DFT results

We ran PBEsol on In2AlSb3 in No. 139 (uniaxial [110] strain of +1.5%) and found that its density of states within about 0.2 eV of the Fermi level is 0.586 states/eV per atom, its energy relative to the unstrained cell is 1.916 meV/atom and its uniaxial stress, positive in tension is 1.469 GPa.
When MgHg2ZnTe4 in No. 160 is calculated with PET-OMat-S (machine-learned potential), the formation energy is -0.40 eV/atom.
We ran SevenNet-0 (machine-learned potential) on W2CoAg4Cu in P4/mmm and found that its volume is 15.6 Å³/atom.
When Mg2Ni2Ga3 in No. 12 is calculated with r2SCAN, the volume is 15.2 Å³/atom.
When Pd5Ag in No. 12 is calculated with PET-OMat-S (machine-learned potential), the volume is 15.7 Å³/atom.
When Cd3SnPb2As3Sb3 in No. 8 is calculated with optB88-vdW, the density of states within about 0.4 eV of the Fermi level is 0.170 states/eV per atom.
When V3Mo2Cr4 in No. 164 (shear strain of +3% between the [1-100] and [11-20] directions) is calculated with LDA, the density of states within about 0.2 eV of the Fermi level is 0.583 states/eV per atom.
We ran SCAN on Pt3Ni in No. 194 (at p = 8 GPa) and found that its magnetic moment is 0.33 μB/atom.
We ran LDA on C4Br4S3 in No. 2 and found that its calculated band gap is 1.11 eV.
When CsAgAu2Se2 in C2/m is calculated with HSE06, the volume is 34.8 Å³/atom.
We ran HSE06 on NiCu6 in No. 12 (uniaxial [010] strain of -1.5%) and found that its calculated band gap is 0.00 eV.
When Ti4CdSiC2 in No. 187 (lattice fixed to that of Ti4InSiC2) is calculated with PET-OMAD-S (machine-learned potential), the shear modulus (Hill average) is 77.38 GPa, the Young's modulus (Hill average) is 194.0 GPa, the elastic constant C11 is 247.7 GPa, the elastic constant C12 is 79.07 GPa, the elastic constant C13 is 71.54 GPa and the elastic constant C33 is 241.6 GPa.
When FeIr3 in No. 221 (uniaxial [001] strain of +0.8%) is calculated with PBEsol, the volume is 13.4 Å³/atom.
When AgSnGe2Te4 in No. 10 (uniaxial [010] strain of +0.75%) is calculated with r2SCAN, the density of states within about 0.2 eV of the Fermi level is 0.430 states/eV per atom.
We ran r2SCAN on G-phase MnAl12 and found that its reflectance at 589 nm is 70.86 %, its refractive index at 589 nm is 4.336, its extinction coefficient at 589 nm is 5.572, its refractive index at 193 nm is 0.402 and its extinction coefficient at 193 nm is 2.475.
When Cd2HfTiO6 in No. 146 (uniaxial [0001] strain of +3%) is calculated with DSH, the calculated smallest direct gap is 5.309 eV.
We ran PBEsol on Tl2CdGeS4 in No. 121 and found that its elastic constant C13 is 18.75 GPa, its elastic constant C33 is 94.28 GPa, its elastic constant C44 is 8.69 GPa, its Poisson's ratio (Hill average) is 0.333, its longitudinal speed of sound in a polycrystal is 2.840 km/s and its transverse speed of sound in a polycrystal is 1.420 km/s.
When Au2Ag6P in No. 71 is calculated with PET-OMAD-S (machine-learned potential), the volume is 16.5 Å³/atom.
When a sheet of Hf3TeSeS4 is calculated with rSCAN, the ionization potential is 6.13 eV.
When In7Te10 in No. 155 (at p = 6 GPa) is calculated with evGW0@PBEsol, the calculated smallest direct gap is 1.519 eV.
When K2NaTiOF5 in No. 107 is calculated with DD-PBE0, the calculated smallest direct gap is 9.054 eV.
When A15-type V3Ge (uniaxial [110] strain of +1%) is calculated with r2SCAN, the density of states within about 0.2 eV of the Fermi level is 1.393 states/eV per atom, the energy relative to the unstrained cell is 0.303 meV/atom and the uniaxial stress, positive in tension is 1.285 GPa.
When TaRu in Cmcm (on the lattice of TaCu) is calculated with r2SCAN, the mean distance to the nearest neighbour is 2.629 Å and the mean distance from the Ru site to its 11 nearest neighbours is 2.712 Å.
When TiRuO3 in R-3m is calculated with PBEsol+U, the magnetic moment is 0.00 μB/atom.